DFT results

Ge-H bond cleavage in Ge(SiH3)2(OH)-H (a cluster model of SiGe) by F⁻ in aqueous solution, 3 further explicit waters, etchant at 1 mol/L, associative path / LC-ωPBE-D3(BJ)/SMD//B3LYP-D4 (remark: this method missed its lab check) / Gibbs free energy of the reactant complex relative to the separated reactants at 25 °C: 28.2 kJ mol⁻¹ / ΔG(separated reactants → intermediate adduct) at 25 °C: 49.5 kJ mol⁻¹ / G_TS2 − ΣG(isolated reactants) at 25 °C (cleavage of the Ge–H bond accompanied by 2 H transfers): 153.4 kJ mol⁻¹ / Gibbs free energy change from the separated reactants to the product complex at 25 °C: 38.7 kJ mol⁻¹
clean (100)-oriented TiN surface, reaction InMe3 → C3H8In* + H* (by C-H scission, with the H going to the surface's N; InMe3 = trimethylindium), 1.16 nm² cell / rev-vdW-DF2//r2SCAN+rVV10 (remark: r2SCAN+rVV10 missed its lab check on barriers) / Ea from the adsorbed state: 1.25 eV / TS energy relative to separated reactants: 0.12 eV
CH3CH_ads on rhodium (111) / rev-vdW-DF2 (remark: this method missed its lab check; some starts fell apart, so it may be short-lived) / ΔEf [CH4(g)/H2(g) reference]: 1.10 eV
4H-SiC, Cl_C–N_C pair, 4H polytype, charge 0, on the C site with 4 Si at 1.88 to 1.90 Å, atom: Si with 1 N at 1.78 Å, 2 C at 1.88 Å and 1 Si at 2.33 Å, 1.8 Å from the defect / r2SCAN ΔSCF (remark: such values missed their lab check; the frozen core may make Si's shifts 10 to 20% too large) / silicon 2p core-electron binding energy minus its value at the same site in the defect-free lattice: -0.13 eV / Si 2p core-level shift with respect to the site-averaged pristine bulk value: -0.15 eV / Si 2p initial-state CLS vs. the equivalent site in defect-free bulk: 0.05 eV / screening contribution to the Si 2p binding-energy shift with respect to the corresponding site in the pristine crystal: -0.18 eV
Σ19 [1-10](331) symmetric tilt boundary in CsCl-type NiAl / RPBE (remark: not checked against measurements; a lower structure may exist) / work of separation: 2.19 J m-2
zinc blende GaAs (space group F-43m), H_As, charge -2, H relaxed off the site, like an interstitial beside a vacancy, no free-carrier scattering / PBEsol (partly with r2SCAN force constants) + T-matrix and Boltzmann transport (remark: the same calculation in r2SCAN missed its lab check on dopants that give free carriers; the defect's scattering is probably a little low; may not be converged in the phonon mesh; rough, as it's largely extrapolated to long waves; from a small supercell, whose images affect the defect strongly; rough, as an atom is too loosely held to be harmonic; rough, as it relaxed to another structure than r2SCAN's; that move may be an artifact of one k-point; rough, as its distortion may be an artifact of one k-point) / κ_lat(300 K) at a defect concentration of 1×10²¹ cm⁻³: 2.44 W/(m·K)
ordered Ga0.125Al0.875N (space group Cm), Ti_i, an ordered alloy / DFT (r2SCAN) (remark: the spin is unsure; a lower state may be missing) / on-site magnetic moment of Ti in the +3 charge state, integrated over the PAW sphere: 0.80 μ_B / on-site magnetic moment of Ti in the +2 charge state, integrated over the PAW sphere: 1.46 μ_B / on-site magnetic moment of Ti in the 0 charge state, integrated over the PAW sphere: 1.50 μ_B / on-site magnetic moment of Ti in the -1 charge state, integrated over the PAW sphere: 0.41 μ_B
AlCp adsorbed on Al-terminated θ-CuAl2(001) precovered with 10.9 Al per nm², 1.46 nm² cell / optB88-vdW//rev-vdW-DF2 (remark: the same calculation in rev-vdW-DF2 missed its lab check on clean surfaces) / formation energy (against AlCp(g)): -1.60 eV
amorphous indium gallium zinc oxide with an atomic ratio of In:Ga:Zn = 1:1:2, O atom (bonded to 1 In, 1 Ga and 1 Zn; 3.02 Å from the defect) at interstitial H (charge -1; as H on metal; nearest metals Zn at 1.7 Å, Zn at 1.8 Å, Ga at 2.2 Å, Zn at 2.9 Å and Zn at 3.1 Å) / DFT (r2SCAN) (remark: not checked against measurements; a learned potential made the glass; usually not the lowest form at this charge; includes a lasting rearrangement of the glass; without the cell's charged background, about 0.2 eV higher per unit of positive charge; with the core hole its sign may differ) / initial-state O 1s binding energy relative to the average for oxygen in the defect-free film: -0.65 eV / initial-state chemical shift of the O 1s XPS binding energy from the same atom's defect-free value: 0.08 eV
reaction Sc(acac)3* → Sc(CH3C(O)CHC(CH2)O)(acac)2* + H* on Al/Sc-terminated Al3Sc(111), acac: acetylacetonate / r2SCAN+rVV10//rev-vdW-DF2 (remark: the same calculation in rev-vdW-DF2 missed its lab check) / activation energy from the adsorbed reactant: 0.69 eV / transition-state energy relative to the gas-phase reactant: -2.42 eV
amorphous In-Ga-Zn oxide (In:Ga:Zn = 1:3:6), O atom (bonded to 2 Ga and 1 Zn at 1.82 to 2.00 Å), defect-free, quenched sample 1 / DFT (r2SCAN) (remark: such values missed their lab check; a learned potential made the glass) / electric quadrupole coupling constant C_Q of the O-17 nucleus: 5.14 MHz / quadrupolar asymmetry parameter ηQ: 0.59
m-HfO2, Sn_Hf–H_i pair, charge 0, spin 1/2, about C1 symmetry, nucleus: Sn with 6 O at 2.05 to 2.34 Å, part of the defect and with the most spin / hybrid DFT (HSE06) (remark: this charge is never the stable one) / atomic spin population (Voronoi partitioning): 0.416 electrons / spin-up minus spin-down s occupation in the atom's PAW sphere: 0.536 electrons / PAW-sphere p spin population of the atom: 0.041 electrons / integrated d spin density inside the atomic PAW sphere: -0.002 electrons / f-electron spin density integrated over the atomic PAW sphere: 0.002 electrons
gaseous TaCl3, name: tantalum trichloride / binary-encounter-Bethe (BEB) theory on Hartree-Fock orbitals with an ωB97M-V threshold (remark: not checked against measurements; Hartree-Fock's electronic state may differ from DFT's; a ground state's spin is unsure; spin-contaminated) / σ_ion (total, electron impact, 50 eV): 13.1 Å² / σ_ion (total, electron impact, 70 eV): 13.6 Å² / σ_ion (total, electron impact, 100 eV): 13.1 Å² / σ_ion (total, electron impact, 200 eV): 10.2 Å² / σ_ion (total, electron impact, 500 eV): 5.87 Å² / σ_ion (total, electron impact, 1000 eV): 3.53 Å²
SrPd2Ge2 (space group I4/mmm), r2SCAN structure / PBEsol + Boltzmann transport with a constant mean free path (remark: the same calculation in r2SCAN missed its lab check) / 295 K Hall concentration (unsigned, from the mean Hall coefficient): 15.5 ×10²² cm⁻³ / Hall mobility per nm of mean free path at 295 K: 0.361 cm²/(V s)
a-SiO2 with a surface OH coverage of 4.1 per nm², RuO4 adsorbed on a full inhibitor layer of butyl(dimethylamino)dimethylsilane (bound by SiMe2(nBu)(NMe2) + H* → SiC6H15* + C2H7N; 2.1 per nm²), less one molecule per cell,, 1.45 nm² cell / transition-state theory on rev-vdW-DF2//r2SCAN+rVV10 (remark: not checked against measurements; one patch of a glass that a learned potential made; the slab has a lower form; with estimated vibrations) / activation energy of non-dissociative desorption at 250 °C (Arrhenius): 0.27 eV / log10 of the molecular desorption rate constant in s⁻¹ at 150 °C: 12.1 / log10 of the molecular desorption rate constant in s⁻¹ at 250 °C: 12.8
amorphous In-Ga oxide (In:Ga = 3:1), H atom (of a hydroxyl; nearest O at 0.969 and 2.38 Å; its O has Ga at 1.92 Å (which has 4 O), Ga at 2.22 Å (5 O), In at 2.47 Å (4 O)) at interstitial H (charge -1; as a hydroxyl; nearest metals Ga at 2.4 Å, Ga at 2.5 Å, In at 2.7 Å, Ga at 2.8 Å and In at 3.0 Å) / LAK on r2SCAN geometries (remark: such values missed their lab check, which had only other elements; a learned potential made the glass; it may ionize in a larger cell; metals trap two of the electrons, and in HSE06 such forms are almost never as stable as charge +1; includes a lasting rearrangement of the glass) / C_Q (e²qQ/h) of ²H: 0.296 MHz / quadrupolar asymmetry parameter ηQ: 0.01
F migration at Al(111) (toward the bulk), 2.0 F atoms/nm², from its most stable site up to 2.15 Å deep to that 2.15 to 4.3 Å deep / BEEF-vdW on rescaled rev-vdW-DF2 geometries (remark: not checked against measurements) / overall ΔE‡ (no ZPE correction): 0.76 eV
gas-phase dissociative electron attachment e⁻ + S2 → S⁻ + S, parent molecule: disulfur / ωB97M-V//ωB97X-D3(BJ) (remark: not checked against measurements) / 0 K thermochemical threshold energy: 2.36 eV
gaseous CH3CF2CH3, name: 2,2-difluoropropane / ωB97X-D3(BJ) / bond length r(C-H): 1.091 Å / C–C bond length: 1.510 Å / bond length r(C-F): 1.378 Å
one Au atom on free-standing nanoporous graphene with a F-terminated one-ring pore (6 C atoms removed, 6 rim atoms each bonded to one F) / r2SCAN+rVV10 (remark: this method missed its lab check) / ETS (through-sheet penetration, free atom = 0): 1.20 eV / transition-state energy for passing through the sheet, relative to bulk Au: 5.02 eV / energy relative to an adatom on the pristine sheet at the transition state for passing through: 1.71 eV
N_O in low-density a-InGaZnO4 (5.24 g/cm³), at an O site originally bonded to Zn at 1.86 Å, Zn at 1.89 Å, In at 2.05 Å / HSE06 (relaxed in HSE06) (remark: a learned potential made the glass; not checked against measurements, and a related check on crystals missed; one site in one model) / (+1/0) donor level below the conduction band: 1.42 eV / (0/-1) acceptor level below the conduction band: 0.64 eV / (+1/-1) transition level above the valence band: 1.62 eV / (+1/0) donor level above the valence band: 1.22 eV / (0/-1) acceptor level above the valence band: 2.01 eV
P42/nmc tetragonal ZrO2, Ga on 6.25% of cation sites, compensating O vacancies on 1.56% of O sites, clamped to the polar phase's (001) plane at -2% biaxial strain, in its own lowest orientation, one quasi-random Zr30Ga2O63 cell / DFT (r2SCAN) (remark: the same calculation in r2SCAN+rVV10 missed its lab check) / ⟨ε^S⟩, static relative permittivity: 37.3 / clamped static out-of-plane κ for a fourfold axis lying in the film plane: 49.1 / lowest principal static dielectric constant at constant strain: 19.1 / intermediate principal value of the clamped static dielectric tensor: 43.7 / greatest principal value of the static relative permittivity tensor at zero strain change: 49.2
Ta2Si (space group I4/mcm), Si_Ta-V_Ta pair / DFT (r2SCAN) (remark: not checked against measurements; a lower path may exist) / activation volume of migration in the basal plane: 4.8 Å^3 / Vineyard attempt frequency in the basal plane: 4.4 THz / unstable-mode frequency (magnitude) at the saddle point for a jump in the ab plane: 1.7 THz
an O vacancy with 2 N in place of 2 O beside it near the interface of amorphous Al2O3 on amorphous In3GaZn2O8, 0.4 Å into the amorphous In3GaZn2O8 from interface 1 / HISS (remark: one site in one model; a lower structure may be missing; an unsure charge correction; not checked against measurements) / passivation reaction energy (negative if exothermic) exchanging atoms with N2 molecules and O2 molecules, Fermi level at mid-gap of amorphous In3GaZn2O8: 7.28 eV
reaction Rh(CH2CHCH2)* → Rh* + CH2CHCH2* on Si-terminated MnP-type RhSi(011) (axes b < a < c) / rev-vdW-DF2 (remark: this method missed its lab check; no saddle was found on the path) / activation energy along the proposed path, from the adsorbed reactant: 1.04 eV
hydroxylated m-ZrO2(-111) with 4.5 bridging OH/nm², dichlorobis(cyclopentadienyl)hafnium adsorbed, 1.33 nm² cell / r2SCAN+rVV10 (remark: includes a rearrangement of the surface) / adsorption-induced dipole moment per cell, positive if its positive end points away from the surface: 0.19 e Å / zero-point vibrational energy correction to E_ads: 0.02 eV / harmonic-limit adsorption entropy at 250 °C, 1 bar: -199 J/(mol K)
SiH3CH3 adsorbed on Si-terminated ZrSi2(021) (axes c < a < b) / detailed balance with unit sticking on optB88-vdW//rev-vdW-DF2 (remark: the same calculation in rev-vdW-DF2 missed its lab check on binding energies) / log10 of the desorption rate constant in s⁻¹ at 200 °C: 10.7 / log10 of the desorption rate constant in s⁻¹ at 300 °C: 11.5 / log10 of the desorption rate constant in s⁻¹ at 400 °C: 12.0
cubic BAs, V_B–H_i pair, in its lowest form at each charge / HSEsol (remark: not checked against measurements) / minimum principal component of the elastic dipole tensor for q = 0 (positive = expansive): -0.1 eV / intermediate eigenvalue of the elastic dipole tensor in charge state 0 (positive for lattice expansion): -0.1 eV / largest principal value of the elastic dipole tensor in charge state 0 (positive for lattice expansion): 8.3 eV
MoO2(CH3)Br(ads) → MoO2Br(ads) + CH3(ads) on Mo(321) / r2SCAN+rVV10//rev-vdW-DF2 (remark: the same calculation in rev-vdW-DF2 missed its lab check; further bonds break past the saddle) / activation energy from the adsorbed reactant: 0.30 eV
dimerized Si(100)-(2×1) surface saturated with one H atom per dimer atom, reaction Si-H* + Hf(MeCp)2Me(OMe) → Si-Hf(MeCp)2Me* + MeOH (Hf(MeCp)2Me(OMe) = methoxo(methyl)bis(methylcyclopentadienyl)hafnium), 1.18 nm² cell / rev-vdW-DF2//r2SCAN+rVV10 (remark: not checked against measurements) / E(adsorbed products) − E(separated reactants): 0.70 eV / energy of the separated products relative to the separated reactants: 0.84 eV / product desorption energy: 0.14 eV
gas-phase DI channel e⁻ + AlOF2 → 2e⁻ + AlF2⁺ + O / B2GP-PLYP-D3(BJ)//ωB97X-D3(BJ) (remark: not checked against measurements) / 0 K thermochemical threshold energy: 13.16 eV
MoO2(NH)Cl* rearrangement to MoO2(HCl)N* over Mo/N-terminated β-Mo2N(001) / RPBE//rev-vdW-DF2 (remark: the program warned about an electronic state) / activation energy from the adsorbed reactant: 2.06 eV